DFT results

- TaNbO5 in Pmc21, +2.4% biaxial strain in the (010) plane: DFT (PBEsol) (remark: without LO-TO splitting) highest optical phonon frequency at Γ 991 cm-1
- Li₄SrSe₂F₂ in No. 123: PET-MAD-S 1.6+D3(BJ) (machine-learned potential) (remark: without LO-TO splitting) highest optical phonon frequency at Γ 463 cm-1